Formula; Symmetry; Case; Method; Result
NbSnSe4; P2/m; on the lattice of NbSnS4; PBE+D3(BJ); "average distance from each atom to its closest neighbor 2.583 Å; average nearest-neighbor distance at the 3-coordinate Se site 2.630 Å"
In₃Sb₂As; P3m1; shear strain of +2.25% between the [0001] and [112̄0] directions; GGA-PBE; "average distance from each atom to its closest neighbor 2.770 Å; shortest center-to-vertex distance in the As coordination polyhedron 2.680 Å; longest center-to-vertex distance in the As coordination polyhedron 2.772 Å"
SnTiO₃; Amm2; cell parameters taken from GeTiO₃; r2SCAN meta-GGA; average distance from each atom to its closest neighbor 1.918 Å
ordered Mg₀.₇₅Cd₀.₂₅S; P6̄m2; cell parameters taken from Mg₃ZnS₄; GGA-PBEsol; "average distance from each atom to its closest neighbor 2.437 Å; average nearest-neighbor distance at the 5-coordinate Cd site 2.551 Å"
1T-SnSe2; P-3m1; -2.25% uniaxial strain along [0001], other dimensions held; PBE+D3(BJ); "average distance from each atom to its closest neighbor 2.728 Å; shortest center-to-vertex distance in the Se coordination polyhedron 2.728 Å; longest center-to-vertex distance in the Se coordination polyhedron 2.728 Å"
LaTe (lanthanum monotelluride); P6₃/mmc; cell parameters taken from YTe; GGA-PBE; "average distance from each atom to its closest neighbor 3.102 Å; average nearest-neighbor distance at the 6-coordinate La site 3.102 Å"
ordered WS₁.₅Se₀.₅; -; sheet, +0.75% in-plane biaxial strain; GGA-PBEsol; "average distance from each atom to its closest neighbor 2.422 Å; thickness d from the bottommost to the topmost atom 3.273 Å; shortest center-to-vertex distance in the W coordination polyhedron 2.397 Å; longest center-to-vertex distance in the W coordination polyhedron 2.528 Å"
ScBa₂TaO₆; Pmmm; cell parameters taken from ScPb₂TaO₆; GGA-PBEsol; "average distance from each atom to its closest neighbor 2.166 Å; mean first-shell distance ⟨R⟩ for the Ba site 2.881 Å"